Computed values

Within r2SCAN, a free-standing 1.08 nm thick (0001) film of Os (P63/mmc) (5 atomic layers, with 7.7 H atoms/nm² adsorbed in an ordered layer on the top face, 300 K, current along [11-20], by projection on atomic spheres) is found to have a fraction of the ballistic conductance carried by the adsorbed H atoms of 0.2 %, a relative contribution of atomic layer 1 from the top to the ballistic conductance of 24.5 %, a relative contribution of atomic layer 2 from the top to the ballistic conductance of 16.5 %, a relative contribution of atomic layer 3 from the top to the ballistic conductance of 16.2 %, a relative contribution of atomic layer 4 from the top to the ballistic conductance of 17.3 % and a relative contribution of atomic layer 5 from the top to the ballistic conductance of 25.4 %.
A substrate-free layer, 3.05 nm thick, parallel to the (10-10) plane of tantalum(III) nitride (P-6m2) (asymmetric slab of 24 atomic layers, Ta-terminated top surface, T = 300 K, transport along [0001], projected onto atomic spheres) was studied in r2SCAN, where its ballistic conductance projected onto layer 1 from the top (Ta), normalised to the total equals 47.9 %, its ballistic conductance projected onto layer 2 from the top (N), normalised to the total equals 3.7 %, its ballistic conductance projected onto layer 3 from the top (Ta), normalised to the total equals 5.4 %, its ballistic conductance projected onto layer 4 from the top (N), normalised to the total equals 0.7 %, its ballistic conductance projected onto layer 5 from the top (Ta), normalised to the total equals 4.3 % and its ballistic conductance projected onto layer 6 from the top (N), normalised to the total equals 0.4 %.
A substrate-free layer, 1.79 nm thick, parallel to the (100) plane of tantalum(IV) carbide (Fm-3m) (8-layer slab at 300 K, current in the [011] direction, from site projections within atomic spheres) was studied in r2SCAN, where its proportion of the total ballistic conductance G<sub>bal</sub> on the Ta and C atoms of plane 1 from the top equals 12.0 %, its proportion of the total ballistic conductance G<sub>bal</sub> on the Ta and C atoms of plane 2 from the top equals 13.8 %, its proportion of the total ballistic conductance G<sub>bal</sub> on the Ta and C atoms of plane 3 from the top equals 11.8 % and its proportion of the total ballistic conductance G<sub>bal</sub> on the Ta and C atoms of plane 4 from the top equals 12.5 %.
A substrate-free layer, 0.68 nm thick, parallel to the (11-20) plane of elemental ruthenium (P6<sub>3</sub>/mmc) (5 layers of atoms, upper face decorated with ordered chlorine adatoms (5 nm⁻²), J ∥ [0001], T = 300 K, decomposed by projected weight in spheres around the atoms) was studied in r2SCAN (remark: magnetic here, unlike the bulk, perhaps spuriously; functionals differ widely on its moments), where its fraction of the ballistic conductance carried by the adsorbed Cl atoms equals 1.1 %, its relative contribution of atomic layer 1 from the top to the ballistic conductance equals 18.8 %, its relative contribution of atomic layer 2 from the top to the ballistic conductance equals 17.0 %, its relative contribution of atomic layer 3 from the top to the ballistic conductance equals 19.1 %, its relative contribution of atomic layer 4 from the top to the ballistic conductance equals 18.4 % and its relative contribution of atomic layer 5 from the top to the ballistic conductance equals 25.7 %.
Within r2SCAN, a free-standing 1 nm thick (0001) film of Cu2Al3 (P-3m1) (10 atomic layers, both faces Al-terminated and cut 0.95 Å above the next Cu layer, 300 K, current along [11-20], by projection on atomic spheres) is found to have a ballistic conductance projected onto layer 1 from the top (Al), normalised to the total of 9.6 %, a ballistic conductance projected onto layer 2 from the top (Cu), normalised to the total of 15.6 %, a ballistic conductance projected onto layer 3 from the top (Al), normalised to the total of 5.0 %, a ballistic conductance projected onto layer 4 from the top (Cu), normalised to the total of 14.6 % and a ballistic conductance projected onto layer 5 from the top (Al), normalised to the total of 5.2 %.
Within r2SCAN, a substrate-free layer, 0.65 nm thick, parallel to the (11-20) plane of molybdenum monophosphide (P-6m2) (4 layers of atoms, upper face decorated with ordered chlorine adatoms (5.6 nm⁻²), J ∥ [0001], T = 300 K, decomposed by projected weight in spheres around the atoms) (remark: magnetic here, unlike the bulk, perhaps spuriously; functionals differ widely on its moments; the adsorbed atoms are so close that they probably repel and overlap) is found to have a fraction of the ballistic conductance carried by the adsorbed Cl atoms of 1.4 %, a proportion of the total ballistic conductance G<sub>bal</sub> on the Mo and P atoms of plane 1 from the top of 21.7 %, a proportion of the total ballistic conductance G<sub>bal</sub> on the Mo and P atoms of plane 2 from the top of 23.1 %, a proportion of the total ballistic conductance G<sub>bal</sub> on the Mo and P atoms of plane 3 from the top of 19.0 % and a proportion of the total ballistic conductance G<sub>bal</sub> on the Mo and P atoms of plane 4 from the top of 34.8 %.
Within r2SCAN, a free-standing 1.19 nm thick (101) film of MoSi2 (I4/mmm) (12 atomic layers, both faces Si-terminated and cut 0.99 Å above the next Mo layer, with 7.4 F atoms/nm² adsorbed in an ordered layer on the top face, 300 K, current along [010], by projection on atomic spheres) is found to have a ballistic conductance projected onto layer 12 from the top (Si), normalised to the total of 8.6 %.
A substrate-free layer, 1.16 nm thick, parallel to the (0001) plane of Al-Ir compound Al<sub>3</sub>Ir (P6<sub>3</sub>/mmc) (9 atomic layers thick, Al termination on both sides, each cut 1.32 Å above the adjacent Al/Ir plane, at 300 K, current ∥ [11-20], atomic-sphere projection) was studied in r2SCAN (remark: magnetic here, unlike the bulk, perhaps spuriously), where its ballistic conductance projected onto layer 1 from the top (Al), normalised to the total equals 7.6 %, its proportion of the total ballistic conductance G<sub>bal</sub> on the Al and Ir atoms of plane 2 from the top equals 30.6 %, its ballistic conductance projected onto layer 3 from the top (Al), normalised to the total equals 2.4 %, its ballistic conductance projected onto layer 4 from the top (Al), normalised to the total equals 1.5 % and its proportion of the total ballistic conductance G<sub>bal</sub> on the Al and Ir atoms of plane 5 from the top equals 16.0 %.
Within r2SCAN, a substrate-free layer, 3.06 nm thick, parallel to the (11-20) plane of tungsten monocarbide (P-6m2) (21-layer slab at 300 K, current in the [0001] direction, from site projections within atomic spheres) (remark: magnetic here, unlike the bulk, perhaps spuriously; functionals differ widely on its moments) is found to have a proportion of the total ballistic conductance G<sub>bal</sub> on the W and C atoms of plane 7 from the top of 2.6 %, a proportion of the total ballistic conductance G<sub>bal</sub> on the W and C atoms of plane 8 from the top of 2.9 %, a proportion of the total ballistic conductance G<sub>bal</sub> on the W and C atoms of plane 9 from the top of 3.1 %, a proportion of the total ballistic conductance G<sub>bal</sub> on the W and C atoms of plane 10 from the top of 3.4 % and a proportion of the total ballistic conductance G<sub>bal</sub> on the W and C atoms of plane 11 from the top of 3.3 %.
A free-standing 0.68 nm thick (112) film of NbAs (I41md) (6 atomic layers, unlike faces with the top one Nb-terminated, with 3.2 N atoms/nm² adsorbed in an ordered layer on the top face, 300 K, current along [1-10], by projection on atomic spheres) was studied in r2SCAN (remark: magnetic here, unlike the bulk, perhaps spuriously; functionals differ widely on its moments; very sensitive to the Fermi level), where its ballistic conductance projected onto layer 6 from the top (As), normalised to the total equals 4.2 %.
A substrate-free layer, 1.84 nm thick, parallel to the (110) plane of cobalt metal (Fm-3m) (15-layer slab at 300 K, current in the [1-10] direction, from site projections within atomic spheres) was studied in PBEsol (remark: a lower magnetic state may have been missed), where its relative contribution of atomic layer 7 from the top to the ballistic conductance equals 7.2 %, its relative contribution of atomic layer 8 from the top to the ballistic conductance equals 6.8 %, its relative contribution of atomic layer 9 from the top to the ballistic conductance equals 7.2 %, its relative contribution of atomic layer 10 from the top to the ballistic conductance equals 6.8 %, its relative contribution of atomic layer 11 from the top to the ballistic conductance equals 6.8 % and its relative contribution of atomic layer 12 from the top to the ballistic conductance equals 6.3 %.
A free-standing 1.66 nm thick (101) film of IrSi (Pnma) (24 atomic layers, both faces Ir-terminated and cut 0.21 Å above the next Si layer, 300 K, current along [010], by projection on atomic spheres) was studied in r2SCAN (remark: magnetic here, unlike the bulk, perhaps spuriously; functionals differ widely on its moments), where its ballistic conductance projected onto layer 1 from the top (Ir), normalised to the total equals 10.3 %, its ballistic conductance projected onto layer 2 from the top (Si), normalised to the total equals 0.8 %, its ballistic conductance projected onto layer 3 from the top (Si), normalised to the total equals 0.7 %, its ballistic conductance projected onto layer 4 from the top (Si), normalised to the total equals 0.5 %, its ballistic conductance projected onto layer 5 from the top (Si), normalised to the total equals 0.6 % and its ballistic conductance projected onto layer 6 from the top (Ir), normalised to the total equals 13.0 %.
A free-standing 1.75 nm thick (112) film of NbP (I41md) (16 atomic layers, unlike faces with the top one Nb-terminated, 300 K, current along [1-10], by projection on atomic spheres) was studied in r2SCAN (remark: magnetic here, unlike the bulk, perhaps spuriously; functionals differ widely on its moments), where its ballistic conductance projected onto layer 13 from the top (Nb), normalised to the total equals 7.3 %, its ballistic conductance projected onto layer 14 from the top (P), normalised to the total equals 0.5 %, its ballistic conductance projected onto layer 15 from the top (Nb), normalised to the total equals 23.0 % and its ballistic conductance projected onto layer 16 from the top (P), normalised to the total equals 1.3 %.
Within r2SCAN, a free-standing 1.18 nm thick (100) film of Mo3Al (Pm-3n) (9 atomic layers, both faces Al/Mo-terminated, 300 K, current along the less conductive in-plane <100> axis, by projection on atomic spheres) is found to have a proportion of the total ballistic conductance G<sub>bal</sub> on the Al and Mo atoms of plane 1 from the top of 19.6 %, a ballistic conductance projected onto layer 2 from the top (Mo), normalised to the total of 9.8 %, a proportion of the total ballistic conductance G<sub>bal</sub> on the Al and Mo atoms of plane 3 from the top of 10.9 %, a ballistic conductance projected onto layer 4 from the top (Mo), normalised to the total of 5.4 % and a proportion of the total ballistic conductance G<sub>bal</sub> on the Al and Mo atoms of plane 5 from the top of 8.7 %.
Within r2SCAN, a free-standing 1.76 nm thick (100) film of Nb3Al (Pm-3n) (13 atomic layers, both faces Al/Nb-terminated, 300 K, current along the more conductive in-plane <100> axis, by projection on atomic spheres) (remark: magnetic here, unlike the bulk, perhaps spuriously; functionals differ widely on its moments) is found to have a proportion of the total ballistic conductance G<sub>bal</sub> on the Al and Nb atoms of plane 7 from the top of 12.6 %, a ballistic conductance projected onto layer 8 from the top (Nb), normalised to the total of 5.8 %, a proportion of the total ballistic conductance G<sub>bal</sub> on the Al and Nb atoms of plane 9 from the top of 10.8 %, a ballistic conductance projected onto layer 10 from the top (Nb), normalised to the total of 5.7 %, a proportion of the total ballistic conductance G<sub>bal</sub> on the Al and Nb atoms of plane 11 from the top of 8.7 % and a ballistic conductance projected onto layer 12 from the top (Nb), normalised to the total of 4.7 %.
A substrate-free layer, 2.2 nm thick, parallel to the (111) plane of nickel (Fm-3m) (11-layer slab at 300 K, current in the [10-1] direction, from site projections within atomic spheres) was studied in PBEsol, where its relative contribution of atomic layer 1 from the top to the ballistic conductance equals 9.6 %, its relative contribution of atomic layer 2 from the top to the ballistic conductance equals 8.8 %, its relative contribution of atomic layer 3 from the top to the ballistic conductance equals 8.5 %, its relative contribution of atomic layer 4 from the top to the ballistic conductance equals 9.1 %, its relative contribution of atomic layer 5 from the top to the ballistic conductance equals 9.4 % and its relative contribution of atomic layer 6 from the top to the ballistic conductance equals 9.2 %.
A free-standing 0.72 nm thick (100) film of Ta2Si (I4/mcm) (7 atomic layers, both faces Si-terminated, 300 K, current along [001], by projection on atomic spheres) was studied in r2SCAN, where its ballistic conductance projected onto layer 1 from the top (Si), normalised to the total equals 6.1 %, its ballistic conductance projected onto layer 2 from the top (Ta), normalised to the total equals 24.9 %, its ballistic conductance projected onto layer 3 from the top (Ta), normalised to the total equals 18.0 % and its ballistic conductance projected onto layer 4 from the top (Si), normalised to the total equals 2.1 %.